Computed values

According to r2SCAN, Li on Ga's site in wurtzite GaN (P63mc) (remark: the spin is unsure; this charge state isn't settled) has an on-site magnetic moment of Li in the 0 charge state, integrated over the PAW sphere of 0.03 μB.